Calculated properties

rock-salt ScP (space group Fm-3m) was studied in Meep, on r2SCAN, where its WGP extinction ratio at 365 nm equals 28.2 dB and its transmittance of the wire-grid polariser at a wavelength of 365 nm equals 65 %.

Within Meep, on r2SCAN+rVV10 with the gap of HSE06, 3R-MoSe2 (space group R3m) is found to have a WGP extinction ratio at 365 nm of 42.8 dB and a transmittance of the wire-grid polariser at a wavelength of 365 nm of 61 %.